Computed values

Compound  System  Method  Remark  Result
Ru(0001) with 1.0×10¹⁴ cm⁻² F adsorbed on the terrace  etch step *RuF4 + *F → RuF5(g) (the Ru is an adatom, and takes F from the terrace), cell area 1.01 nm²  RPBE//r2SCAN+rVV10  not checked against measurements; other bonds change too; the open-shell product is less sure  desorption energy of the volatile product 2.94 eV; E_des (from the most stable adsorbed form found) 2.71 eV
gas-phase reaction GeF4(NMe3) → GeF4 + NMe3  -  PBE0-D3(BJ)  -  Ge-N bond length to the leaving ligand in the reactant 2.131 angstrom; Wiberg-Mayer bond order to the leaving group (total) 0.41; k_rel (relaxed force constant) of the bond undergoing dissociation 94 N/m; q_Bader(leaving ligand) in the reactant 0.21 e; unrelaxed electronic dissociation energy 192 kJ mol⁻¹
hydroxyl-covered α-Al2O3(0001) surface bearing 15.3 bridging OH groups nm⁻²  reaction O-H* + Mo(NtBu)2(NMe2)2 → O-Mo(NtBu)2(NMe2)* + HNMe2 (first ligand exchange), surface supercell of 1.37 nm²  HSE06-D3(BJ)//r2SCAN+rVV10  r2SCAN+rVV10 missed its lab check on barriers  activation energy with respect to the adsorbed reactant 0.82 eV; transition state energy with respect to the isolated reactants -0.35 eV
Cu2O(100) with 5.6 bridging OH per nm² (a model of copper's native oxide) versus amorphous SiO2 with 4.1 OH per nm²  initial uptake of bis(cyclopentadienyl)ruthenium with no inhibitor, precursor at 10 Pa  transition-state theory on r2SCAN+rVV10 (no better than guessing on published processes)  this method missed its lab check on sticking probabilities; first steps on ideal surfaces, not a film's selectivity; one patch of a glass that a learned potential made; the slab has a lower form; this approach missed its lab check on selectivity; uptake on oxidised Cu is rough  log10(rate on oxidised Cu / rate on SiO2) at 150 °C 7.6; log10(rate on oxidised Cu / rate on SiO2) at 250 °C 5.3; log10(rate on oxidised Cu / rate on SiO2) at 350 °C 3.8
a-HfO2 (6.7 OH/nm²)  reaction [C5H7O2]* + HfCp2Me2 → Me* + [C5H7O2]Hf(C5H5)2Me* (HfCp2Me2 = bis(cyclopentadienyl)dimethylhafnium) at a full inhibitor layer of acetylacetone (enol) (bound by Hacac + OH* → C5H7O2* + H2O; 3.3 per nm²), less one molecule per cell,, A = 1.19 nm², P = 10 Pa  transition-state theory on HSE06-D3(BJ)//r2SCAN+rVV10  not checked against measurements; a product has no bond to the surface, and might desorb; an unconfirmed saddle; one patch of a glass that a learned potential made; the product can fall back, so it assumes a further step that takes 1 s; with estimated vibrations  log10(r_net / s⁻¹) per site at 150 °C, competing reactions neglected -14.5; log10(r_net / s⁻¹) per site at 250 °C, competing reactions neglected -14.7; log10(r_net / s⁻¹) per site at 350 °C, competing reactions neglected -14.9
SiCl2* on TiSi2(131) (C54 phase, Si/Ti termination, cell with a < b < c)  -  RPBE//rev-vdW-DF2  the same calculation in rev-vdW-DF2 missed its lab check on binding energies; some starts fell apart, so it may be short-lived  harmonic Gibbs free energy of adsorption at 10 Pa and 200 °C -1.19 eV; harmonic Gibbs free energy of adsorption at 10 Pa and 300 °C -0.93 eV; harmonic Gibbs free energy of adsorption at 10 Pa and 400 °C -0.67 eV
isolated neutral C–Mo atom pair  lowest-energy electronic solution found, head-on encounter, energy as E_CM  scalar-relativistic Hartree-Fock  not checked against measurements  internuclear separation at closest approach for E = 1000 eV 0.4012 angstrom; internuclear separation at closest approach for E = 3000 eV 0.2567 angstrom
the reaction Al(Me-amd)I2* → Al(Me-amd)I* + I* on Al/Co-terminated CoAl(110)  Me-amd: N,N'-dimethylacetamidinate  RPBE//rev-vdW-DF2  -  E_TS relative to the gas-phase reactant -1.60 eV
a-InGaZnO (In:Ga:Zn = 5:1:6)  O atom (bonded to 1 In and 2 Zn at 1.89 to 2.09 Å), defect-free, melt-quenched sample 3  r2SCAN with semicore states  such values missed their lab check; a learned potential made the glass  C_Q (e²qQ/h) of ¹⁷O 4.79 MHz
InGaZnO4 (amorphous, low density, 4.75 g/cm³)  O atom (bonded to 3 In; 3.43 Å from the defect) at interstitial H (charge -1; as H on metal; nearest metals In at 1.8 Å, Ga at 3.0 Å, Ga at 3.0 Å, In at 3.0 Å and Zn at 3.1 Å)  r2SCAN meta-GGA  such values missed their lab check; a learned potential made the glass; usually not the lowest form at this charge  C_Q (e²qQ/h) of ¹⁷O 5.01 MHz; asymmetry parameter η of the electric field gradient tensor 0.54
the aqueous cleavage of the Si-N bond of Si(NH2)2(OH)-N(SiH3)2 (a cluster model of silicon nitride) by water (helped by H3PO4)  3 further explicit waters, etchant at 1 mol/L, associative path  r2SCAN-D4/SMD//B3LYP-D4  this method missed its lab check  G(reactant complex) − G(separated reactants) at 25 °C -7.8 kJ mol⁻¹; free energy of the Si–O bond-forming transition state TS1 relative to the isolated reactants at 25 °C -3.3 kJ mol⁻¹; ΔG of the first intermediate (adduct) vs. separated reactants at 25 °C -34.9 kJ mol⁻¹; TS2 free energy referenced to the free reactants (H-transfer step, T = 25 °C) -21.5 kJ mol⁻¹; G_rel of intermediate 2 (adduct, 25 °C, reference: reactants at infinite separation) -55.9 kJ mol⁻¹; ΔG(isolated reactants → TS3) at 25 °C with the Si-O bond forming in TS3 -37.1 kJ mol⁻¹
bixbyite indium(III) oxide  complex formed by substitutional N on the O site and an O monovacancy (N_O–V_O), in the lowest-energy configuration along its migration path  r2SCAN meta-GGA  a rival form or path lies close; not checked against measurements  charge-state +1 relaxation volume, Fermi level pinned to the valence band edge 4.3 Å3; trace of the relaxation volume tensor for q = +1, E_F at the CBM 9.7 Å3
atomic Cl adsorbed on α-quartz SiO2(0001) with 9.7 F per nm²  coverage 0.70 per nm²  r2SCAN+rVV10  -  d_min(Cl_ads···F_surf), nonbonded 2.85 angstrom
Mo(110), with half a layer of O in threefold hollows (2×1)  O atom (bonded to C; O-C 1.14 Å) of intact adsorbed W(CO)6, coverage 0.89 per nm²  RPBE ΔSCF on r2SCAN+rVV10 geometries  its lab check passed, but had no case like this; at best metastable, as a reacted form is lower  O 1s core-level binding energy relative to E_F (calibrated against one experimental peak) 532.95 eV
an isolated pair of neutral Hf and Ta atoms  lowest electronic state found, relative to the separate atoms  scalar-relativistic r2SCAN  not checked against measurements  potential energy of interaction with the atoms 0.9 Å apart 431.9 eV; potential energy of interaction with the atoms 1 Å apart 254.6 eV
step in which adsorbed CH3C(CH3)N and adsorbed O react to give adsorbed CH3C(CH2)N and adsorbed OH on W(110)  -  harmonic transition-state theory on r2SCAN+rVV10//rev-vdW-DF2  the same calculation in rev-vdW-DF2 missed its lab check on barriers  log10 k_fwd (s⁻¹ per site, unit coverages) at 200 °C -0.8; log10 k_fwd (s⁻¹ per site, unit coverages) at 300 °C 1.5; log10 k_fwd (s⁻¹ per site, unit coverages) at 400 °C 3.1; log10(k_rev/s⁻¹) at 300 °C, per site at unit coverages 6.2